PBEsol ΔSCF on r2SCAN+rVV10 geometries gives a C atom (in a molecule with no bond to the surface; bonded to 3 H and N; one of 8 alike) of intact adsorbed Sn(NMe2)4 on amorphous SiO2 with 4.1 Si-CH3 groups/nm² (coverage 0.69 per nm²) (remark: its lab check passed, but had no case like this; one small patch, and a learned potential made the glass) a C 1s core ionization energy (relative to the vacuum level of the surface with no adsorbate, calibrated using one experimental peak) of 290.34 eV.